Relaxed structures from a DFT study of these cases:
- a 2-atom Zn cluster on bare GaAs(110)
- a single Zn adatom on bare GaAs(110)
- a 3-atom Zn cluster on bare GaAs(110)
- a 4-atom Zn cluster on bare GaAs(110)
- a 5-atom Zn cluster on bare GaAs(110)
- a 6-atom Zn cluster on bare GaAs(110)

They can include metastable forms and reference structures, such as a clean host or a free molecule. Learned potentials proposed many of the starting structures, and made any amorphous part.

A slab (As30Ga30Zn2), relaxed in rev-vdW-DF2 with the first 24 atoms held:
62
Lattice="11.9803 0 0 0 11.2952 0 0 0 27" pbc="T T F"
As 1.997 1.584 2
As 5.99 1.584 2
As 9.984 1.584 2
As 1.997 7.231 2
As 5.99 7.231 2
As 9.984 7.231 2
Ga 0 0.396 2.671
Ga 3.993 0.396 2.671
Ga 7.987 0.396 2.671
Ga 0 6.044 2.671
Ga 3.993 6.044 2.671
Ga 7.987 6.044 2.671
Ga 1.997 2.787 4.159
Ga 5.99 2.787 4.159
Ga 9.984 2.787 4.159
As 0 4.21 4.238
As 3.993 4.21 4.238
As 7.987 4.21 4.238
Ga 1.997 8.434 4.159
Ga 5.99 8.434 4.159
Ga 9.984 8.434 4.159
As 0 9.858 4.238
As 3.993 9.858 4.238
As 7.987 9.858 4.238
Ga 7.987 5.67 6.246
As 1.997 1.443 6.282
As 5.99 1.43 6.267
As 9.985 1.43 6.267
Ga 0.005 5.638 6.279
Ga 3.989 5.638 6.279
As 1.997 7.106 6.29
As 5.977 7.098 6.279
As 9.997 7.099 6.279
Ga 0.003 11.278 6.281
Ga 3.991 11.277 6.281
Ga 7.987 11.272 6.273
Ga 6.034 2.809 8.337
Ga 9.941 2.809 8.337
As 4.005 4.228 8.32
As 11.969 4.228 8.32
As 7.987 4.293 8.263
As 7.987 9.797 8.277
As 4.02 9.872 8.327
As 11.955 9.873 8.328
Ga 1.997 2.798 8.382
Ga 1.997 8.444 8.421
Ga 5.99 8.348 8.453
Ga 9.984 8.349 8.453
Ga 7.986 0.316 9.871
Ga 0.031 0.417 9.943
Ga 3.963 0.417 9.942
Ga 4.005 6.048 9.968
Ga 11.969 6.049 9.967
Ga 7.987 5.747 10.281
As 6.047 1.606 10.566
As 9.926 1.606 10.566
As 1.997 1.678 10.642
As 1.997 7.269 10.626
As 6.017 7.214 10.661
As 9.957 7.215 10.661
Zn 7.99 3.586 11.562
Zn 7.984 2.109 13.739

A slab (As30Ga30Zn3), relaxed in r2SCAN+rVV10 with the first 24 atoms held:
63
Lattice="11.9803 0 0 0 11.2952 0 0 0 27" pbc="T T F"
As 1.997 1.584 2
As 5.99 1.584 2
As 9.984 1.584 2
As 1.997 7.231 2
As 5.99 7.231 2
As 9.984 7.231 2
Ga 0 0.396 2.671
Ga 3.993 0.396 2.671
Ga 7.987 0.396 2.671
Ga 0 6.044 2.671
Ga 3.993 6.044 2.671
Ga 7.987 6.044 2.671
Ga 1.997 2.787 4.159
Ga 5.99 2.787 4.159
Ga 9.984 2.787 4.159
As 0 4.21 4.238
As 3.993 4.21 4.238
As 7.987 4.21 4.238
Ga 1.997 8.434 4.159
Ga 5.99 8.434 4.159
Ga 9.984 8.434 4.159
As 0 9.858 4.238
As 3.993 9.858 4.238
As 7.987 9.858 4.238
Ga 4 0.008 6.215
As 1.993 1.407 6.21
As 6.011 1.407 6.214
As 9.993 1.441 6.239
Ga -0.001 5.655 6.234
Ga 3.999 5.66 6.236
Ga 7.996 5.656 6.233
As 2 7.088 6.231
As 5.998 7.087 6.23
As 9.989 7.081 6.25
Ga 8.025 11.269 6.248
Ga 11.959 11.269 6.247
Ga 1.98 2.846 8.192
Ga 6.009 2.844 8.196
As 0.001 4.274 8.238
As 7.992 4.272 8.241
As 8.041 9.797 8.233
As 11.936 9.798 8.234
As 3.996 9.868 8.194
Ga 9.989 2.847 8.278
As 3.995 4.271 8.263
Ga 1.994 8.429 8.311
Ga 6.005 8.431 8.308
Ga 9.99 8.246 8.448
Ga 8.085 0.349 9.752
Ga 3.998 0.387 9.756
Ga 11.889 0.353 9.752
Ga 3.982 6.118 9.931
Ga 0.083 5.764 10.235
Ga 7.903 5.789 10.208
As 1.95 1.535 10.36
As 6.042 1.527 10.361
As 9.986 1.629 10.471
As 1.973 7.322 10.463
As 5.995 7.322 10.458
As 9.984 7.048 10.608
Zn 1.31 3.855 11.31
Zn 6.627 3.893 11.313
Zn 3.998 4.181 11.723

A slab (As30Ga30Zn3), relaxed in r2SCAN+rVV10 with the first 24 atoms held:
63
Lattice="11.9803 0 0 0 11.2952 0 0 0 27" pbc="T T F"
As 1.997 1.584 2
As 5.99 1.584 2
As 9.984 1.584 2
As 1.997 7.231 2
As 5.99 7.231 2
As 9.984 7.231 2
Ga 0 0.396 2.671
Ga 3.993 0.396 2.671
Ga 7.987 0.396 2.671
Ga 0 6.044 2.671
Ga 3.993 6.044 2.671
Ga 7.987 6.044 2.671
Ga 1.997 2.787 4.159
Ga 5.99 2.787 4.159
Ga 9.984 2.787 4.159
As 0 4.21 4.238
As 3.993 4.21 4.238
As 7.987 4.21 4.238
Ga 1.997 8.434 4.159
Ga 5.99 8.434 4.159
Ga 9.984 8.434 4.159
As 0 9.858 4.238
As 3.993 9.858 4.238
As 7.987 9.858 4.238
As 2.006 1.42 6.235
As 5.993 1.394 6.203
As 10 1.404 6.218
Ga 11.976 5.649 6.242
Ga 3.986 5.676 6.215
Ga 7.979 5.686 6.205
As 1.983 7.096 6.247
As 5.984 7.105 6.241
As 9.988 7.103 6.245
Ga 0.022 11.271 6.248
Ga 3.992 11.26 6.248
Ga 7.997 11.276 6.236
Ga 9.946 2.849 8.193
Ga 5.971 2.851 8.162
As 3.996 4.277 8.189
As 7.966 4.268 8.168
As 4.011 9.793 8.241
As 7.969 9.836 8.235
Ga 2.026 2.839 8.255
As 0 4.224 8.251
As 0.011 9.858 8.273
Ga 6.012 8.326 8.411
Ga 2.017 8.363 8.393
Ga 9.988 8.414 8.361
Ga 3.889 0.352 9.747
Ga 0.043 0.43 9.808
Ga 7.939 0.378 9.772
Ga 0.032 6.06 9.857
Ga 8.026 5.778 10.131
Ga 4.055 5.729 10.185
As 5.902 1.586 10.34
As 9.915 1.605 10.396
As 2.006 1.661 10.474
As 2.063 7.147 10.531
As 6.035 7.148 10.53
As 9.997 7.212 10.488
Zn 8.635 3.66 11.311
Zn 4.717 3.708 11.477
Zn 6.675 3.633 13.062

A slab (As30Ga30Zn3), relaxed in r2SCAN+rVV10 with the first 24 atoms held:
63
Lattice="11.9803 0 0 0 11.2952 0 0 0 27" pbc="T T F"
As 1.997 1.584 2
As 5.99 1.584 2
As 9.984 1.584 2
As 1.997 7.231 2
As 5.99 7.231 2
As 9.984 7.231 2
Ga 0 0.396 2.671
Ga 3.993 0.396 2.671
Ga 7.987 0.396 2.671
Ga 0 6.044 2.671
Ga 3.993 6.044 2.671
Ga 7.987 6.044 2.671
Ga 1.997 2.787 4.159
Ga 5.99 2.787 4.159
Ga 9.984 2.787 4.159
As 0 4.21 4.238
As 3.993 4.21 4.238
As 7.987 4.21 4.238
Ga 1.997 8.434 4.159
Ga 5.99 8.434 4.159
Ga 9.984 8.434 4.159
As 0 9.858 4.238
As 3.993 9.858 4.238
As 7.987 9.858 4.238
Ga 0.002 0.01 6.226
Ga 4.003 0.002 6.24
As 2.004 1.431 6.219
As 5.997 1.436 6.241
As 9.983 1.43 6.238
Ga 4.014 5.647 6.224
Ga 7.999 5.628 6.249
Ga 11.962 5.645 6.226
As 2.002 7.051 6.208
As 6.004 7.081 6.241
As 9.979 7.089 6.237
Ga 7.989 11.289 6.243
As 3.986 4.183 8.194
As 8.002 4.157 8.233
As 11.967 4.178 8.193
Ga 1.995 8.486 8.189
As 0.008 9.922 8.229
Ga 1.983 2.745 8.302
Ga 5.957 8.519 8.253
Ga 10.012 8.48 8.282
As 3.972 9.936 8.268
As 7.994 9.879 8.265
Ga 5.984 2.737 8.356
Ga 10.004 2.701 8.365
Ga 11.901 5.993 9.745
Ga 4.028 5.987 9.756
Ga 8.066 6 9.763
Ga 7.988 0.413 9.871
Ga 3.92 0.266 10.138
Ga 0.068 0.197 10.17
As 1.97 7.162 10.347
As 6.024 7.174 10.394
As 10.014 1.533 10.53
As 5.974 1.57 10.511
As 1.977 1.689 10.455
As 10.001 7.265 10.468
Zn 1.031 9.448 11.264
Zn 3.496 9.888 11.939
Zn 4.811 7.95 12.631

A slab (As30Ga30Zn3), relaxed in r2SCAN+rVV10 with the first 24 atoms held:
63
Lattice="11.9803 0 0 0 11.2952 0 0 0 27" pbc="T T F"
As 1.997 1.584 2
As 5.99 1.584 2
As 9.984 1.584 2
As 1.997 7.231 2
As 5.99 7.231 2
As 9.984 7.231 2
Ga 0 0.396 2.671
Ga 3.993 0.396 2.671
Ga 7.987 0.396 2.671
Ga 0 6.044 2.671
Ga 3.993 6.044 2.671
Ga 7.987 6.044 2.671
Ga 1.997 2.787 4.159
Ga 5.99 2.787 4.159
Ga 9.984 2.787 4.159
As 0 4.21 4.238
As 3.993 4.21 4.238
As 7.987 4.21 4.238
Ga 1.997 8.434 4.159
Ga 5.99 8.434 4.159
Ga 9.984 8.434 4.159
As 0 9.858 4.238
As 3.993 9.858 4.238
As 7.987 9.858 4.238
Ga 3.978 0.062 6.186
Ga 7.998 0.063 6.187
As 5.987 1.457 6.217
Ga 3.966 5.624 6.239
Ga 8.009 5.624 6.239
As 1.97 7.045 6.226
As 5.988 7.026 6.195
As 10.008 7.042 6.222
Ga 0 11.291 6.236
As 1.972 1.461 6.252
As 10.007 1.46 6.252
Ga 0 5.553 6.324
As 3.993 9.902 8.128
As 7.991 9.902 8.127
As 3.952 4.167 8.232
As 8.028 4.158 8.226
Ga 2.014 8.439 8.247
Ga 9.971 8.441 8.238
Ga 5.992 8.468 8.159
As 0.003 9.849 8.235
Ga 5.987 2.779 8.291
Ga 1.89 2.787 8.364
Ga 10.093 2.783 8.364
As -0.001 4.352 8.455
Ga 3.95 6.025 9.743
Ga 8.036 6.017 9.735
Ga 0.005 0.356 9.849
Ga 3.995 0.213 10.001
Ga 8.002 0.205 10.008
As 5.996 7.159 10.321
As 5.999 1.586 10.44
As 2.006 1.522 10.515
As 9.986 1.524 10.518
As 2.123 7.368 10.481
As 9.869 7.356 10.464
Ga 0.004 5.469 10.995
Zn 3.845 9.026 11.038
Zn 8.153 9.017 11.039
Zn 5.999 10.275 11.288

A slab (As30Ga30Zn3), relaxed in r2SCAN+rVV10 with the first 24 atoms held:
63
Lattice="11.9803 0 0 0 11.2952 0 0 0 27" pbc="T T F"
As 1.997 1.584 2
As 5.99 1.584 2
As 9.984 1.584 2
As 1.997 7.231 2
As 5.99 7.231 2
As 9.984 7.231 2
Ga 0 0.396 2.671
Ga 3.993 0.396 2.671
Ga 7.987 0.396 2.671
Ga 0 6.044 2.671
Ga 3.993 6.044 2.671
Ga 7.987 6.044 2.671
Ga 1.997 2.787 4.159
Ga 5.99 2.787 4.159
Ga 9.984 2.787 4.159
As 0 4.21 4.238
As 3.993 4.21 4.238
As 7.987 4.21 4.238
Ga 1.997 8.434 4.159
Ga 5.99 8.434 4.159
Ga 9.984 8.434 4.159
As 0 9.858 4.238
As 3.993 9.858 4.238
As 7.987 9.858 4.238
As 1.992 1.423 6.236
As 5.98 1.4 6.218
As 9.987 1.393 6.202
Ga 4.003 5.649 6.242
Ga 0.011 5.677 6.216
Ga 8 5.686 6.204
As 2.017 7.098 6.25
As 5.991 7.1 6.243
As 9.997 7.105 6.242
Ga 0.008 11.261 6.248
Ga 3.974 11.271 6.25
Ga 7.984 11.271 6.239
Ga 6.034 2.85 8.194
Ga 10.002 2.85 8.161
As 0.003 4.272 8.188
As 8.014 4.275 8.171
As 8.008 9.82 8.234
As 11.967 9.803 8.244
Ga 1.975 2.84 8.255
As 4.001 4.228 8.256
As 3.991 9.862 8.277
Ga 9.976 8.321 8.415
Ga 1.988 8.374 8.389
Ga 5.993 8.401 8.363
Ga 0.098 0.36 9.751
Ga 3.929 0.434 9.815
Ga 8.023 0.365 9.768
Ga 3.955 6.064 9.86
Ga 7.937 5.764 10.149
Ga 11.916 5.738 10.178
As 10.058 1.577 10.334
As 6.049 1.595 10.398
As 1.971 1.677 10.482
As 9.931 7.143 10.538
As 1.924 7.153 10.531
As 5.973 7.211 10.489
Zn 7.315 3.654 11.297
Zn 11.254 3.703 11.456
Zn 9.284 3.604 13.017

A slab (As30Ga30Zn3), relaxed in r2SCAN+rVV10 with the first 24 atoms held:
63
Lattice="11.9803 0 0 0 11.2952 0 0 0 27" pbc="T T F"
As 1.997 1.584 2
As 5.99 1.584 2
As 9.984 1.584 2
As 1.997 7.231 2
As 5.99 7.231 2
As 9.984 7.231 2
Ga 0 0.396 2.671
Ga 3.993 0.396 2.671
Ga 7.987 0.396 2.671
Ga 0 6.044 2.671
Ga 3.993 6.044 2.671
Ga 7.987 6.044 2.671
Ga 1.997 2.787 4.159
Ga 5.99 2.787 4.159
Ga 9.984 2.787 4.159
As 0 4.21 4.238
As 3.993 4.21 4.238
As 7.987 4.21 4.238
Ga 1.997 8.434 4.159
Ga 5.99 8.434 4.159
Ga 9.984 8.434 4.159
As 0 9.858 4.238
As 3.993 9.858 4.238
As 7.987 9.858 4.238
Ga 0 0.04 6.204
Ga 3.993 -0.001 6.242
Ga 7.985 0.04 6.204
As 2.012 1.455 6.248
As 5.975 1.456 6.248
As 9.983 1.456 6.24
Ga 0.002 5.614 6.245
Ga 7.985 5.616 6.244
As 9.984 7.041 6.201
As 1.998 7.057 6.231
As 5.989 7.057 6.231
Ga 3.993 5.625 6.253
As 8.005 4.148 8.234
As 11.965 4.144 8.234
Ga 1.959 8.499 8.224
Ga 6.03 8.498 8.224
Ga 9.984 8.491 8.167
As 8.005 9.922 8.166
As 11.963 9.921 8.165
As 3.993 4.249 8.303
As 3.994 9.873 8.257
Ga 2.004 2.748 8.378
Ga 9.983 2.654 8.423
Ga 5.984 2.751 8.377
Ga 0 5.994 9.74
Ga 7.994 5.996 9.744
Ga 3.994 0.417 9.855
Ga 3.993 6.128 9.861
Ga 0.004 0.106 10.135
Ga 7.98 0.107 10.137
As 9.99 7.232 10.334
As 1.904 7.303 10.447
As 6.085 7.301 10.447
As 1.973 1.536 10.508
As 6.013 1.541 10.508
As 9.983 1.463 10.55
Zn 0.229 9.257 11.417
Zn 7.724 9.268 11.422
Zn 9.968 9.175 12.695

A slab (As30Ga30Zn3), relaxed in PBEsol with the first 24 atoms held:
63
Lattice="11.9803 0 0 0 11.2952 0 0 0 27" pbc="T T F"
As 1.997 1.584 2
As 5.99 1.584 2
As 9.984 1.584 2
As 1.997 7.231 2
As 5.99 7.231 2
As 9.984 7.231 2
Ga 0 0.396 2.671
Ga 3.993 0.396 2.671
Ga 7.987 0.396 2.671
Ga 0 6.044 2.671
Ga 3.993 6.044 2.671
Ga 7.987 6.044 2.671
Ga 1.997 2.787 4.159
Ga 5.99 2.787 4.159
Ga 9.984 2.787 4.159
As 0 4.21 4.238
As 3.993 4.21 4.238
As 7.987 4.21 4.238
Ga 1.997 8.434 4.159
Ga 5.99 8.434 4.159
Ga 9.984 8.434 4.159
As 0 9.858 4.238
As 3.993 9.858 4.238
As 7.987 9.858 4.238
Ga 3.979 0.069 6.186
Ga 8.001 0.068 6.186
As 5.99 1.463 6.222
Ga 3.969 5.627 6.243
Ga 8.011 5.628 6.242
As 1.968 7.045 6.226
As 5.989 7.033 6.204
As 10.011 7.047 6.226
Ga 0 11.293 6.238
As 1.97 1.468 6.258
As 10.009 1.468 6.258
Ga -0.001 5.55 6.325
As 3.987 9.906 8.135
As 7.989 9.906 8.134
As 3.948 4.157 8.23
As 8.031 4.159 8.23
Ga 5.989 8.467 8.184
As 11.979 9.848 8.238
Ga 5.99 2.776 8.305
Ga 2.014 8.436 8.252
Ga 9.963 8.436 8.253
Ga 1.879 2.781 8.377
Ga 10.097 2.781 8.377
As 11.978 4.363 8.47
Ga 3.95 6.031 9.731
Ga 8.029 6.031 9.731
Ga 11.977 0.364 9.845
Ga 3.978 0.221 10.006
Ga 7.995 0.221 10.005
As 5.989 7.174 10.356
As 1.992 1.537 10.54
As 9.981 1.536 10.539
As 5.986 1.593 10.462
As 2.112 7.362 10.487
As 9.865 7.364 10.49
Ga 11.978 5.513 10.979
Zn 3.843 9.02 11.008
Zn 8.133 9.021 11.008
Zn 5.987 10.267 11.259

A slab (As30Ga30Zn3), relaxed in rev-vdW-DF2 with the first 24 atoms held:
63
Lattice="11.9803 0 0 0 11.2952 0 0 0 27" pbc="T T F"
As 1.997 1.584 2
As 5.99 1.584 2
As 9.984 1.584 2
As 1.997 7.231 2
As 5.99 7.231 2
As 9.984 7.231 2
Ga 0 0.396 2.671
Ga 3.993 0.396 2.671
Ga 7.987 0.396 2.671
Ga 0 6.044 2.671
Ga 3.993 6.044 2.671
Ga 7.987 6.044 2.671
Ga 1.997 2.787 4.159
Ga 5.99 2.787 4.159
Ga 9.984 2.787 4.159
As 0 4.21 4.238
As 3.993 4.21 4.238
As 7.987 4.21 4.238
Ga 1.997 8.434 4.159
Ga 5.99 8.434 4.159
Ga 9.984 8.434 4.159
As 0 9.858 4.238
As 3.993 9.858 4.238
As 7.987 9.858 4.238
Ga 3.982 0.042 6.238
Ga 7.998 0.042 6.237
As 5.99 7.048 6.248
As 1.974 1.467 6.293
As 5.99 1.463 6.26
As 10.007 1.468 6.293
Ga 3.97 5.623 6.276
Ga 8.01 5.624 6.276
As 1.97 7.06 6.267
As 10.011 7.06 6.267
Ga 0 11.283 6.272
Ga 0 5.546 6.363
As 3.991 9.904 8.233
As 7.989 9.905 8.233
As 3.945 4.163 8.289
As 8.034 4.164 8.289
Ga 2.008 8.421 8.344
Ga 5.99 8.44 8.291
Ga 9.972 8.421 8.345
As 0 9.862 8.312
Ga 1.873 2.777 8.44
Ga 5.99 2.765 8.379
Ga 10.106 2.778 8.441
As 0 4.384 8.543
Ga 3.935 6 9.868
Ga 8.043 6.002 9.869
Ga 0 0.355 9.984
Ga 3.985 0.247 10.108
Ga 7.995 0.25 10.105
As 5.989 7.142 10.494
As 5.989 1.629 10.593
As 2.068 7.345 10.61
As 9.911 7.345 10.61
As 1.995 1.571 10.661
As 9.985 1.571 10.662
Ga 0.001 5.37 11.173
Zn 3.78 9.027 11.237
Zn 8.201 9.028 11.236
Zn 5.99 10.224 11.486

A slab (As30Ga30Zn3), relaxed in PBEsol with the first 24 atoms held:
63
Lattice="11.9803 0 0 0 11.2952 0 0 0 27" pbc="T T F"
As 1.997 1.584 2
As 5.99 1.584 2
As 9.984 1.584 2
As 1.997 7.231 2
As 5.99 7.231 2
As 9.984 7.231 2
Ga 0 0.396 2.671
Ga 3.993 0.396 2.671
Ga 7.987 0.396 2.671
Ga 0 6.044 2.671
Ga 3.993 6.044 2.671
Ga 7.987 6.044 2.671
Ga 1.997 2.787 4.159
Ga 5.99 2.787 4.159
Ga 9.984 2.787 4.159
As 0 4.21 4.238
As 3.993 4.21 4.238
As 7.987 4.21 4.238
Ga 1.997 8.434 4.159
Ga 5.99 8.434 4.159
Ga 9.984 8.434 4.159
As 0 9.858 4.238
As 3.993 9.858 4.238
As 7.987 9.858 4.238
As 1.99 1.426 6.239
As 5.977 1.408 6.223
As 9.983 1.398 6.209
Ga 0.008 5.685 6.211
Ga 3.999 5.651 6.245
Ga 7.995 5.692 6.203
As 9.991 7.113 6.248
Ga 7.979 11.276 6.241
As 2.014 7.105 6.254
As 5.985 7.11 6.252
Ga 0.005 11.265 6.251
Ga 3.974 11.274 6.252
Ga 6.031 2.843 8.213
Ga 10 2.843 8.183
As 8.011 4.274 8.173
As 11.979 4.278 8.187
As 8.009 9.825 8.24
As 11.966 9.797 8.246
Ga 1.97 2.838 8.263
As 3.998 4.228 8.258
As 3.99 9.867 8.284
Ga 9.972 8.321 8.427
Ga 1.991 8.374 8.399
Ga 5.99 8.406 8.38
Ga 0.092 0.374 9.741
Ga 8.025 0.389 9.765
Ga 3.926 0.461 9.807
Ga 3.97 6.071 9.852
Ga 7.955 5.784 10.127
Ga 11.94 5.762 10.15
As 6.051 1.616 10.423
As 10.06 1.601 10.372
As 1.958 1.698 10.497
As 1.941 7.167 10.55
As 5.987 7.215 10.517
As 9.95 7.146 10.562
Zn 7.383 3.647 11.264
Zn 11.357 3.701 11.43
Zn 9.364 3.624 12.959

A slab (As30Ga30Zn3), relaxed in rev-vdW-DF2 with the first 24 atoms held:
63
Lattice="11.9803 0 0 0 11.2952 0 0 0 27" pbc="T T F"
As 1.997 1.584 2
As 5.99 1.584 2
As 9.984 1.584 2
As 1.997 7.231 2
As 5.99 7.231 2
As 9.984 7.231 2
Ga 0 0.396 2.671
Ga 3.993 0.396 2.671
Ga 7.987 0.396 2.671
Ga 0 6.044 2.671
Ga 3.993 6.044 2.671
Ga 7.987 6.044 2.671
Ga 1.997 2.787 4.159
Ga 5.99 2.787 4.159
Ga 9.984 2.787 4.159
As 0 4.21 4.238
As 3.993 4.21 4.238
As 7.987 4.21 4.238
Ga 1.997 8.434 4.159
Ga 5.99 8.434 4.159
Ga 9.984 8.434 4.159
As 0 9.858 4.238
As 3.993 9.858 4.238
As 7.987 9.858 4.238
As 1.99 1.438 6.282
As 5.979 1.421 6.269
As 9.983 1.413 6.255
Ga 3.998 5.635 6.286
Ga 0.006 5.664 6.259
Ga 7.996 5.67 6.252
As 2.011 7.105 6.29
As 5.985 7.108 6.288
As 9.991 7.114 6.286
Ga 0.004 11.26 6.287
Ga 3.976 11.268 6.288
Ga 7.981 11.269 6.278
Ga 6.032 2.823 8.319
Ga 9.994 2.821 8.292
As 3.999 4.233 8.34
As 8.009 4.281 8.271
As 11.976 4.28 8.282
As 8.005 9.822 8.298
As 11.964 9.806 8.309
As 3.986 9.862 8.339
Ga 1.97 2.82 8.36
Ga 9.973 8.31 8.501
Ga 1.987 8.361 8.47
Ga 5.988 8.388 8.452
Ga 0.074 0.345 9.886
Ga 8.012 0.344 9.904
Ga 3.929 0.413 9.945
Ga 3.971 6.059 9.996
Ga 7.956 5.791 10.257
Ga 11.941 5.77 10.275
As 10.04 1.591 10.517
As 6.037 1.603 10.565
As 1.961 1.681 10.634
As 5.989 7.247 10.646
As 1.941 7.201 10.678
As 9.953 7.184 10.689
Zn 7.421 3.67 11.522
Zn 11.437 3.709 11.67
Zn 9.437 3.631 13.359

A slab (As30Ga30Zn4), relaxed in r2SCAN+rVV10 with the first 24 atoms held:
64
Lattice="11.9803 0 0 0 11.2952 0 0 0 27" pbc="T T F"
As 1.997 1.584 2
As 5.99 1.584 2
As 9.984 1.584 2
As 1.997 7.231 2
As 5.99 7.231 2
As 9.984 7.231 2
Ga 0 0.396 2.671
Ga 3.993 0.396 2.671
Ga 7.987 0.396 2.671
Ga 0 6.044 2.671
Ga 3.993 6.044 2.671
Ga 7.987 6.044 2.671
Ga 1.997 2.787 4.159
Ga 5.99 2.787 4.159
Ga 9.984 2.787 4.159
As 0 4.21 4.238
As 3.993 4.21 4.238
As 7.987 4.21 4.238
Ga 1.997 8.434 4.159
Ga 5.99 8.434 4.159
Ga 9.984 8.434 4.159
As 0 9.858 4.238
As 3.993 9.858 4.238
As 7.987 9.858 4.238
Ga 0.047 0.032 6.203
As 2.04 1.44 6.242
As 5.993 1.442 6.241
As 9.989 1.398 6.194
Ga 0.015 5.638 6.234
Ga 7.962 5.655 6.234
As 1.998 7.081 6.242
As 5.972 7.082 6.248
As 9.983 7.054 6.193
Ga 7.969 11.289 6.231
Ga 3.983 5.628 6.256
Ga 4.018 11.265 6.264
Ga 10.057 8.525 8.136
Ga 9.936 2.782 8.203
As 11.971 4.165 8.203
As 7.99 4.274 8.233
As 7.981 9.844 8.229
As 0.019 9.987 8.209
Ga 6.008 2.829 8.295
As 3.96 4.19 8.263
Ga 1.959 8.494 8.274
As 4.022 9.839 8.289
Ga 1.965 2.704 8.376
Ga 6.021 8.356 8.375
Ga 3.919 0.399 9.847
Ga 7.851 0.393 9.777
Ga 0.054 5.905 9.858
Ga 4.09 6.003 9.858
As 10.038 7.288 10.24
As 9.918 1.507 10.328
Ga 8.046 5.702 10.302
Ga 0.002 11.282 10.341
As 2.029 7.197 10.406
As 5.927 1.621 10.469
As 1.919 1.528 10.558
As 6.071 7.172 10.562
Zn 9.245 3.701 11.255
Zn 11.292 9.175 11.394
Zn 11.059 5.219 12.156
Zn 0.392 7.36 12.716

A slab (As30Ga30Zn4), relaxed in r2SCAN+rVV10 with the first 24 atoms held:
64
Lattice="11.9803 0 0 0 11.2952 0 0 0 27" pbc="T T F"
As 1.997 1.584 2
As 5.99 1.584 2
As 9.984 1.584 2
As 1.997 7.231 2
As 5.99 7.231 2
As 9.984 7.231 2
Ga 0 0.396 2.671
Ga 3.993 0.396 2.671
Ga 7.987 0.396 2.671
Ga 0 6.044 2.671
Ga 3.993 6.044 2.671
Ga 7.987 6.044 2.671
Ga 1.997 2.787 4.159
Ga 5.99 2.787 4.159
Ga 9.984 2.787 4.159
As 0 4.21 4.238
As 3.993 4.21 4.238
As 7.987 4.21 4.238
Ga 1.997 8.434 4.159
Ga 5.99 8.434 4.159
Ga 9.984 8.434 4.159
As 0 9.858 4.238
As 3.993 9.858 4.238
As 7.987 9.858 4.238
Ga 0.001 0.013 6.23
Ga 4.001 0.036 6.214
Ga 7.987 0.004 6.242
As 1.995 1.444 6.25
As 9.985 1.441 6.219
As 6.006 1.452 6.248
Ga 0.029 5.626 6.245
Ga 7.987 5.634 6.232
As 5.985 7.042 6.2
As 9.998 7.05 6.222
As 2.01 7.071 6.232
Ga 3.987 5.601 6.261
As 7.963 4.211 8.239
Ga 1.987 8.505 8.238
Ga 6.015 8.5 8.153
Ga 9.952 8.502 8.201
As 3.998 9.903 8.188
As 11.959 9.92 8.238
Ga 9.976 2.772 8.297
As 4.009 4.118 8.259
As 0.014 4.197 8.254
As 7.981 9.942 8.252
Ga 1.994 2.692 8.401
Ga 6.032 2.662 8.424
Ga 3.921 5.993 9.728
Ga 0.003 6.064 9.77
Ga 8.058 6.057 9.77
Ga 11.848 0.329 10.013
Ga 4.049 0.169 10.107
Ga 8.049 0.035 10.342
As 5.951 7.183 10.32
As 9.92 1.69 10.431
As 2.007 7.269 10.418
As 9.997 7.302 10.428
As 1.991 1.451 10.563
As 6.046 1.48 10.57
Zn 4.949 9.288 11.168
Zn 9.746 9.924 11.453
Zn 2.605 9.857 11.969
Zn 0.226 10.034 12.037

A slab (As30Ga30Zn4), relaxed in r2SCAN+rVV10 with the first 24 atoms held:
64
Lattice="11.9803 0 0 0 11.2952 0 0 0 27" pbc="T T F"
As 1.997 1.584 2
As 5.99 1.584 2
As 9.984 1.584 2
As 1.997 7.231 2
As 5.99 7.231 2
As 9.984 7.231 2
Ga 0 0.396 2.671
Ga 3.993 0.396 2.671
Ga 7.987 0.396 2.671
Ga 0 6.044 2.671
Ga 3.993 6.044 2.671
Ga 7.987 6.044 2.671
Ga 1.997 2.787 4.159
Ga 5.99 2.787 4.159
Ga 9.984 2.787 4.159
As 0 4.21 4.238
As 3.993 4.21 4.238
As 7.987 4.21 4.238
Ga 1.997 8.434 4.159
Ga 5.99 8.434 4.159
Ga 9.984 8.434 4.159
As 0 9.858 4.238
As 3.993 9.858 4.238
As 7.987 9.858 4.238
Ga 0.005 0.01 6.241
Ga 3.985 0.014 6.225
Ga 7.977 0.055 6.184
As 5.978 1.457 6.248
Ga 0.036 5.625 6.244
Ga 7.992 5.636 6.235
As 5.984 7.037 6.208
As 10.01 7.042 6.211
As 2.015 7.063 6.234
As 1.993 1.452 6.251
As 9.991 1.461 6.251
Ga 3.994 5.595 6.262
As 7.956 9.855 8.085
Ga 5.921 8.486 8.179
Ga 9.963 8.477 8.19
As 0.005 9.871 8.242
As 3.983 9.947 8.211
Ga 9.994 2.84 8.328
As 4.014 4.148 8.282
As 0.039 4.222 8.275
As 7.957 4.226 8.255
Ga 2.033 8.481 8.258
Ga 2.035 2.691 8.416
Ga 6.025 2.682 8.419
Ga 3.862 6.026 9.78
Ga 0.026 6.092 9.8
Ga 7.882 6.07 9.797
Ga 0.1 0.385 9.868
Ga 8.003 0.088 9.965
Ga 4.055 11.21 10.337
As 9.981 1.49 10.387
As 5.857 7.279 10.394
As 9.888 7.264 10.404
As 6.053 1.442 10.525
As 1.964 7.322 10.485
As 2.111 1.469 10.554
Zn 8.617 9.336 11.24
Zn 5.203 9.524 11.683
Zn 8.642 1.077 12.71
Zn 7.001 10.561 12.929
